Simulation summary

At the r2SCAN with spin–orbit coupling level, holes in CoSi3P3 (space group P21) (remark: The undoped crystal's own electrons and holes change the coefficient by 10 μV/K or more up to 10¹⁸ per cm³ at 900 K, and the second set's often at heavier doping and lower temperature too. Those values hang on the gap, and on giving electrons and holes the same relaxation time. r2SCAN usually makes a gap too narrow. HSE06 gives these bands a gap of 1.87 eV) shows a thermopower S with 1e+18 carriers/cm³ at 600 K of 735 μV K⁻¹, a thermopower S with 1e+19 carriers/cm³ at 600 K of 536 μV K⁻¹, a thermopower S with 1e+20 carriers/cm³ at 600 K of 339 μV K⁻¹ and a thermopower S with 1e+21 carriers/cm³ at 600 K of 146 μV K⁻¹.